Calculated properties

amorphous InGaZnO4 of low density (4.75 g/cm³), metal with a share of the trapped electrons at an O vacancy holding one H (charge -1; with two electrons trapped on metals)
functional: r2SCAN ΔSCF
remark: not checked against measurements; a learned potential made the glass; some sites may ionize in a larger cell; most sites are probably less stable than at charge +1
scatter (1σ) of the core-level Zn 2p binding-energy shift (over 4 sites where that is Zn): 0.53 eV

Mo(110) with half a monolayer of O adsorbed at three-fold hollows in a (2×1) pattern, surface Mo atom (bonded to O and 10 Mo, and to N of the adsorbate; 1.1 Å below the adsorbate-free surface's top heavy atom) beside reacted SiH3(NMe2) (split into C2H8NSi (on Mo and O) and H (on Mo)), at a coverage of 0.89/nm²
functional: PBEsol ΔSCF on r2SCAN+rVV10 geometries
remark: its lab check passed, but had no case like this; other products may be lower
core-level Mo 3d5/2 binding energy (from the Fermi level, calibrated to one measured line): 227.88 eV
core-level Mo 3d5/2 binding-energy shift (relative to the substrate's own line): -0.02 eV

magnesium-doped Hf₀.₅Zr₀.₅O₂ in the polar Pca2_1 phase, Mg on 9.38% of cation sites with compensating V_O on 4.69% of O sites, 0 GPa, Zr₁₅Hf₁₄Mg₃O₆₁ quasirandom supercell, single configuration
functional: r2SCAN meta-GGA
remark: not checked against measurements
lattice constant a: 5.218 Å
lattice constant b: 5.055 Å
lattice constant c: 5.083 Å

Si substituting for Co at the B20 CoSi(001)/Ti-terminated TiN(111) coincidence interface, substituting on the most compressed Co site, one antisite atom per 1.15 nm², matched at 6:15 surface cells, rotated by 0°, TiN strained by 1.5% and -2.4%
functional: r2SCAN meta-GGA
remark: not checked against measurements; an idealized interface, with no sites tried inside the TiN; the host has moments that may be an artifact; the interface was relaxed in a higher electronic state
segregation energy from a substitutional site in bulk CoSi (negative if bound): -0.54 eV

CNC(CH₂)NC/CoSi(100) with mixed Co/Si termination
functional: rev-vdW-DF2
remark: this method missed its lab check
formation energy (against CH4(g), NH3(g) and H2(g)): 6.66 eV

gas-phase dissociation BHMe2 → BMe2 + H
functional: CCSD(T)//ωB97X-D3(BJ)
remark: not checked against measurements
bond dissociation energy at 0 K: 4.42 eV

4H-CSi (#186), point defect Tiᵢ, total spin moment of 3 μB in the +1 charge state and 2 μB in the 0 charge state
functional: HISS
remark: the spin is unsure
mass-weighted displacement ΔQ between the charge states (+1/0): 0.79 amu^½ Å
largest displacement of an atom between the charge states (+1/0): 0.07 Å

cubic LaRu₄Sb₁₂ (#204), crystal structure from r2SCAN
functional: LAK + Boltzmann transport with a constant mean free path
remark: the same calculation in r2SCAN missed its lab check
apparent carrier density from the size of the mean Hall coefficient at 295 K: 0.388 ×10²² cm⁻³
Hall mobility at 295 K per nm of mean free path: 4.23 cm²/(V s)

cubic Au (#225), pure shear stress on the (110) plane in the [001] direction
functional: GGA-PBEsol
remark: the same calculation in r2SCAN missed its lab check; in r2SCAN an instability sets in before the peak
ideal shear strength (first peak of the true stress): 3.42 GPa

SiH₃SiH₂SiH₂ adsorbate on PtSi(011) with Si termination, indexed with axes b < a < c
functional: optB88-vdW//rev-vdW-DF2
remark: the same calculation in rev-vdW-DF2 missed its lab check
formation energy (against SiH4(g) and H2(g)): -1.08 eV

zinc-blende SiC (3C, F-43m) with 3.12% B substitution on the Si sublattice (1.5×10²¹ dopants/cm³), regularly spaced neutral dopants, constrained to the pristine r2SCAN cell, no SO coupling
functional: HSE06 on r2SCAN geometries
remark: this method missed its lab check
calculated change in the band gap (undoped host with as many holes in jellium): -0.004 eV
optical effective mass (undoped host with as many holes in jellium): 0.679 m_e
unscreened plasma energy (undoped host with as many holes in jellium): 1.75 eV

Ta3N5 (Cmcm), interstitial H
functional: DD-RSH-CAM
remark: a lower state may be missing; this method missed its lab check
highest stable charge: 1 e
lowest stable charge: 0.00 e

the reaction Ru(PF3)3* → Ru(PF3)2* + PF3* on Ru(0001)
functional: RPBE//rev-vdW-DF2
remark: an earlier saddle may be higher
activation barrier from the adsorbed reactant: 0.57 eV

metathesis reaction MoCl₄ + AlH(CH₃)₂ → MoHCl₃ + Al(CH₃)₂Cl in the gas phase
functional: PBE0-D3(BJ)//ωB97X-D3(BJ)
remark: not checked against measurements
reaction enthalpy at 298 K: -65.0 kJ/mol

anatase TiO₂:Sn (1 Sn_Ti per 8 f.u.), single-domain P4̄2m phase at 0 K, (101) thin film with 0% in-plane biaxial strain, axes as in undistorted anatase, strain held fixed
functional: GGA-PBEsol
remark: the same calculation in r2SCAN+rVV10 missed its lab check
permittivity between fields of ±1 MV/cm (normal to the film): 55.8
polarization induced by 1 MV/cm (normal to the film, in the stiffer sense): 4.79 μC/cm²
energy density stored at 1 MV/cm (normal to the film, in the stiffer sense): 2.36 J/cm³

dissociative attachment of a free electron to ZrS₂ (gas phase, products ZrS⁻ and S)
functional: ωB97M-V//ωB97X-D3(BJ)
remark: not checked against measurements
thermochemical threshold energy at 0 K: 3.61 eV